{"compound": "Ga10Sc11", "space_group": "I4/mmm", "method": "r2SCAN meta-GGA", "bulk modulus K [GPa]": 83}
{"compound": "CaGe(BO3)2", "space_group": "R-3", "method": "r2SCAN meta-GGA", "bulk modulus K [GPa]": 143}
{"compound": "ordered HfGe0.125Si0.875", "space_group": "P-1", "method": "r2SCAN meta-GGA", "bulk modulus K [GPa]": 157}
{"compound": "Ni2ZrSi2", "space_group": "I4/mmm", "method": "r2SCAN meta-GGA", "bulk modulus K [GPa]": 184}
{"compound": "In5ZnS8", "space_group": "F-43m", "method": "GGA-PBEsol", "bulk modulus K [GPa]": 68}
{"compound": "IrTh3Te2", "space_group": "C2/m", "method": "r2SCAN meta-GGA", "bulk modulus K [GPa]": 67}
{"compound": "GaCdSbS", "space_group": "Pmn21", "method": "r2SCAN+rVV10", "bulk modulus K [GPa]": 57}
{"compound": "Pb2VO8Se2Cl", "space_group": "P21", "method": "r2SCAN+rVV10", "bulk modulus K [GPa]": 52}
{"compound": "FeNi2O4", "space_group": "Fd-3m", "method": "r2SCAN meta-GGA", "bulk modulus K [GPa]": 206}
{"compound": "Ta2HfN", "space_group": "P4/nmm", "method": "r2SCAN meta-GGA", "bulk modulus K [GPa]": 225}
{"compound": "GSO (Gd2SiO5)", "method": "r2SCAN meta-GGA", "bulk modulus K [GPa]": 138}
{"compound": "CaBeGe", "space_group": "P-6m2", "method": "r2SCAN meta-GGA", "bulk modulus K [GPa]": 63}